TiC (Fm-3m), P_i migration, P on a C site with the C atom pushed out at rest, highest saddle for 3D diffusion, P coordinated by 2 C and 1 Ti, host Ti displaced from lattice sites; r2SCAN; nearest P–C separation: 1.68 Å; nearest P–Ti separation: 2.03 Å; off-center displacement of P from the vacancy at the nearest ideal Ti site: 1.24 Å; P jump distance: 2.16 Å